Computed values

* BOI → BI + O (gas phase): ωB97M-V//ωB97X-D3(BJ) (remark: not checked against measurements) 0 K bond dissociation energy 8.54 eV
* bilayer H-MoTe$_{2}$ at 0° twist with one layer sliding from the AbA BcB to the AbA CaC configuration, out-of-plane pressure of 4 GPa, stacking labeled bottom to top, anions in uppercase: optB86b-vdW (remark: the same calculation in r2SCAN+rVV10 missed its lab check; sensitive to the choice of valence shells) width of a shear domain wall in the Frenkel–Kontorova model 2.01 nm
* F⁻-mediated hydrolysis of the Si–O linkage in the SiO$_{2}$ model compound Si(OSiH$_{3}$)F$_{2}$-OSiH$_{3}$ under aqueous conditions, with 3 extra explicit water molecules and 1 M etchant, via an associative route: ωB97M-V/SMD//B3LYP-D4 (remark: this method missed its lab check) ΔG(separated reactants → reactant complex) at 25 °C 14.7 kJ mol⁻¹, Gibbs energy of activation Δ‡G for TS1 measured from the isolated reactants (formation of the Si-O bond, 25 °C) 41.3 kJ mol⁻¹, G(first intermediate, adduct) − G(separated reactants) at 25 °C 4.1 kJ mol⁻¹, ΔG‡(TS2, H transfer) measured from the separated reactants at 25 °C 20.8 kJ mol⁻¹, ΔG(IM2) relative to isolated reactants (adduct, T = 25 °C) 8.2 kJ mol⁻¹, G(TS3, Si-O breaking + H transfer) − G(separated reactants) at 25 °C 40.6 kJ mol⁻¹
* vacancy-compensated Ga-doped Pca2₁ Hf$_{0.5}$Zr$_{0.5}$O$_{2}$, Ga on 12.5% of cation sites and vacancies on 3.12% of O sites, (001)-oriented film, ε = 0% (biaxial), one Hf$_{14}$Zr$_{14}$Ga$_{4}$O$_{62}$ special quasirandom structure, monodomain, x1 along the long cell axis, x3 along P referenced to fluorite: r²SCAN+rVV10 (remark: not checked against measurements) second-order elastic constant C44 73 GPa, second-order elastic constant C55 58 GPa, second-order elastic constant C66 84 GPa
* oxygen vacancy near the Si$_{2}$N$_{2}$O/Si(001) interface, 1.8 Å inside amorphous Si$_{2}$N$_{2}$O from interface 2, site with 2 bonds to Si, E$_{F}$ set at E$_{V}$ of Si, exchange with O$_{2}$ molecules: r2SCAN (remark: one site in one model; not checked against measurements) defect formation energy in charge state +2 5.74 eV, defect formation energy in charge state 0 5.73 eV
* α-Al$_{2}$O$_{3}$ (0001) (hydroxylated, bridging OH: 15.3 nm⁻²), surface Al atom (bonded to 5 O, and to N of the adsorbate; 1.2 Å below the adsorbate-free surface's top heavy atom) beside the adsorbed product of the step OH* + aniline → NHPh* + H2O, surface coverage 0.73 nm⁻²: r²SCAN on r²SCAN+rVV10 geometries (remark: the product may have lower forms) ground-state Bader charge of Al 2.51 e, Bader charge of Al with the core hole (hole charge included) 2.93 e
* tetragonal (P42/nmc) ZrO2 with Ge on 6.25% of the cation sites, clamped to the polar phase's (111) plane at -3% biaxial strain, in its own lowest orientation, one quasi-random Zr30Ge2O64 cell: r²SCAN+rVV10 (remark: the tetragonal cell is distorted, and is tetragonal only on average) unit-cell volume per cation site 33.44 Å^3, mean in-plane stress (tensile positive) -3.4 GPa
* F-terminated β-Ga$_{2}$O$_{3}$(010) (11.6 F/nm²), reaction Ga* + 3 F* + 2 Hacnac(g) → Ga vacancy + GaF(acnac)2(g) + 2 HF(g) (acnac = 4-iminopent-2-en-2-olate) at a top Ga atom (originally bonded to 3 F and 2 O), lateral cell area of 1.37 nm²: r²SCAN+rVV10 (remark: this method missed its lab check on which materials etch; the surface is metastable, as it has a lower form) ΔE$_{overall}$ per atom removed 3.75 eV
* H-terminated Si(001)-(2×1) with one Ge atom in the nearest equivalent surface site not bonded to the reaction site, reaction H* + H* → H2(g) (recombinative desorption) at the two atoms of one dimer (Si-H and Si-H), 2.36 nm² slab cell: HSE06-D3(BJ)//r²SCAN+rVV10 with a CCSD(T) cluster correction (remark: r2SCAN+rVV10 missed its lab check on barriers) activation energy 2.88 eV, E$_{b}$,rev referenced to the adsorbed products 0.73 eV
* interstitial O in amorphous InGaZnO4 of low density (4.75 g/cm³), at a site where it rests at charge 0 as a peroxide ion, with O bonded to Ga at 1.91 Å, In at 2.21 Å, and O bonded to Zn at 2.06 Å, In at 2.22 Å: HSE06 (relaxed in HSE06) (remark: a learned potential made the glass; not checked against measurements, and a related check on crystals missed; one site in one model; a lower form of another sort isn't counted) (1-/0) thermodynamic transition level below the conduction band edge 0.93 eV, (2-/1-) thermodynamic transition level below the conduction band edge 1.33 eV, (1-/0) thermodynamic transition level above the valence band edge 1.38 eV, (2-/1-) thermodynamic transition level above the valence band edge 0.98 eV
* monoclinic hafnia, Si-on-Hf substitution next to a N-on-O substitution (SiHf–NO), charge 0, spin 1/2, on the O site with 4 Hf at a mean 2.20 Å, about C1 symmetry, nucleus: O with 3 Hf at 2.06 to 2.15 Å, 2.39 Å from the atom with the most spin: HSE06 (remark: this charge is never the stable one) oxygen-17 hyperfine interaction tensor eigenvalue closest to zero -26.1 MHz, principal component of A(¹⁷O) with the second-largest magnitude -26.4 MHz, ¹⁷O HFC principal value A$_{ii}$ (greatest in magnitude) -101 MHz, core contribution to the ¹⁷O Fermi contact term 20.9 MHz
* gaseous La2(C4H14NSi2)6 in the saturated vapor over solid La2(C4H14NSi2)6 (C4H14NSi2 has SMILES C[SiH](C)[N-][SiH](C)C), molecular crystal, sp. gr. P-1, Z(primitive) = 2: r²SCAN-D4//rev-vdW-DF2 (remark: the same calculation in rev-vdW-DF2 missed its lab check on differences between like compounds; melting and decomposition are ignored; this method overstates metal-organics' vapor pressures, on average over tenfold) vapour-phase mole fraction at the temperature where the vapour pressure reaches 1 Torr 2.6e-05